First-principles data

| Crystal | Symmetry | System | Functional | Result | lab value |
|---|---|---|---|---|---|
| BaTiO3 (barium metatitanate) | Pm | - | HSE06 hybrid DFT | computed band gap 3.32 eV | BaTiO3 (P4mm): band gap 3.2 eV (undoped) |
| Ni3CoGe2Si2 | Pm | +3% biaxial strain in the (001) plane | DFT (PBEsol) | longest distance from Co to its first shell of neighbours 2.950 Å; strain normal to the (001) plane -2.926 % | - |
| rock-salt baria | Fm-3m | - | DFT (PBE) | density 5.886 g/cm³; mean distance to the nearest neighbour 2.786 Å; lattice constant a 5.572 Å; mean distance from the O site to its 6 nearest neighbours 2.786 Å | density 5.992 g/cm³ (rock salt, 298 K, X-ray density), a = 5.539 Å (NaCl type, 298 K) |
| Bi2MgO5 | Cmcm | - | DFT (PBEsol) | lattice constant a 4.263 Å; lattice constant b 10.74 Å; lattice constant c 10.84 Å; density 6.994 g/cm³; mean distance to the nearest neighbour 2.131 Å; shortest distance from O to its first shell of neighbours 2.039 Å | - |